compound & case & functional & remark & BDE at 0 K [eV] \\
\hline
gas-phase dissociation SiH3CH2SiH2Me → SiH3CHSiH2CH3 + H & parent molecule: 1,3-disilabutane & PBE0-D3(BJ)//ωB97X-D3(BJ) & not checked against measurements & 4.06 \\
gas-phase dissociation Ni(CO)(PMe3) → Ni(CO) + PMe3 & - & r²SCAN-D4//ωB97X-D3(BJ) & not checked against measurements & 2.14 \\
SnF(NH2)3(g) dissociating to SnF(NH2)2(g) and NH2(g) & - & PBE0-D3(BJ)//ωB97X-D3(BJ) & not checked against measurements & 2.95 \\
gas-phase dissociation InMe2(StBu) → InMe(StBu) + CH3 & - & B2GP-PLYP-D3(BJ)//ωB97X-D3(BJ) & not checked against measurements & 2.57 \\
dissociation of AsO2F into AsOF and O in the gas phase & - & PBE0-D3(BJ)//ωB97X-D3(BJ) & not checked against measurements & 2.59 \\
gas-phase dissociation PhCHO → C7H5O (SMILES O=[C]c1ccccc1) + H & parent molecule: benzaldehyde & r²SCAN-D4//ωB97X-D3(BJ) & not checked against measurements & 3.69 \\
dissociation of GaH3(C2H4) into GaH2(C2H4) and H in the gas phase & - & B2GP-PLYP-D3(BJ)//ωB97X-D3(BJ) & not checked against measurements & 2.91 \\
gas-phase dissociation GeMe2I2 → GeMe2I + I & - & ωB97M-V//ωB97X-D3(BJ) & not checked against measurements & 2.82 \\